{"formula": "Pd6Al5 intermetallic", "sg": "No. 71", "case": "(001) slab, 12.9 Å thick layer", "xc": "r2SCAN+rVV10+SOC", "remark": "doubtful: it includes the strain energy of another functional's geometry", "surface energy σ [J/m^2]": 1.60}
{"formula": "NaAgN2O4", "sg": "No. 43", "case": "(100) slab, 5.8 Å thick layer", "xc": "PET-OMAD-S+D3(BJ) (machine-learned potential)", "surface energy σ [J/m^2]": 0.28}
{"formula": "TaPdZn2 intermetallic", "sg": "No. 123", "case": "(110) slab, 6.1 Å thick layer", "xc": "MS-PBEl", "remark": "doubtful: it includes the strain energy of another functional's geometry", "surface energy σ [J/m^2]": 1.84}
{"formula": "Co3CuAl2", "sg": "P3m1", "case": "(11-20) surface, 5.2 Å film", "xc": "EAM (force field)", "surface energy σ [J/m^2]": 1.69}
{"formula": "copper indium telluride", "sg": "No. 31", "case": "(100) slab, 8.8 Å thick layer", "xc": "r2SCAN", "surface energy σ [J/m^2]": 0.30}
{"formula": "barium iridium arsenide BaIr2As2", "sg": "No. 139", "case": "(100) slab, 8.1 Å thick layer", "xc": "HSE06", "remark": "doubtful: it includes the strain energy of another functional's geometry", "surface energy σ [J/m^2]": 0.81}
{"formula": "MgRh2 intermetallic", "sg": "No. 194", "case": "(10-10) slab, 4.4 Å thick layer", "xc": "rev-vdW-DF2", "remark": "doubtful: it includes the strain energy of another functional's geometry", "surface energy σ [J/m^2]": 1.84}
{"formula": "In3Al2AsSb4", "sg": "I-4m2", "case": "(100) surface, 8.9 Å film", "xc": "PET-MAD-S 1.6 (machine-learned potential)", "surface energy σ [J/m^2]": 0.51}